{"formula": "behierite (BTaO4)", "case": "(110) facet, 8.8-Å-thick slab", "xc": "PBEsol", "specific surface energy [J/m2]": 1.71}
{"formula": "(11-20)-oriented NaCrSSe surface", "sg": "R3m", "case": "5.5-Å-thick slab", "xc": "CHGNet 0.3.0 (machine-learned potential)", "specific surface energy [J/m2]": 0.38}